{"compound": "adsorbate-free α-quartz SiO₂(0001) slab capped by siloxane linkages", "system": "reaction Ta(NMe2)5 → Ta(NMe2)4* + NMe2* (dissociative adsorption), 1.44 nm² cell", "method": "r2SCAN+rVV10", "remark": "another bond may react more easily; may be largely strain; charges from the smooth valence density", "summed Bader charge of the atoms from the gas phase in the adsorbed-product state [e]": 0.06}